compound  symmetry  case  theory  remark  result
rhombohedral LiNbO$_{3}$  R3c, no. 161  Sc on the Li site  HSE  -  distance from the Sc atom to its nearest neighbour, O (charge +2) 2.06 Å; displacement of the Sc atom from the lattice site (charge +2) 0.01 Å; distance from the Sc atom to its nearest neighbour, O (charge +1) 2.05 Å; displacement of the Sc atom from the lattice site (charge +1) 0.03 Å
Pb$_{2}$ZrTiO$_{6}$  R3m, no. 160  Sc on the Pb site, at the 3a Wyckoff position with 9 O nearest neighbours, average distance 2.77 Å  DD-RSH-CAM  this charge state isn't settled  distance from the Sc atom to its nearest neighbour, O (charge +1) 2.00 Å; displacement of the Sc atom from the lattice site (charge +1) 0.88 Å; distance from the Sc atom to its nearest neighbour, O (charge 0) 1.99 Å; displacement of the Sc atom from the lattice site (charge 0) 0.91 Å